Stillinger-Weber (force field) run on CdZn4Te5 [Imm2] finished: volume = 29.4 Å³ per atom
SG4 run on Zn2Al [Cmmm] finished: calculated band gap = 0.00 eV
DFT (PBEsol) run on Ga2NAs [P3m1], +1.5% equibiaxial strain in (11-20) (remark: without LO-TO splitting) finished: top optical phonon = 590 cm⁻¹
r2SCAN meta-GGA run on Heusler HfPd2Sn, +0.8% equibiaxial strain in (001) finished: volume = 17.6 Å³ per atom
HSE06 hybrid DFT run on ZrIrP [P-62m] finished: volume = 15.3 Å³ per atom
SevenNet-0+D3(BJ) (machine-learned potential) run on SrZn2F6 [C2/m] finished: energy of formation = -2.82 eV per atom
r²SCAN+rVV10 run on AgRh4Ti5 [P4/mmm] finished: volume = 15.1 Å³ per atom
DFT (PBEsol) run on MgZn2O3 [Immm] finished: energy relative to the Imm2 structure = 23.87 meV/atom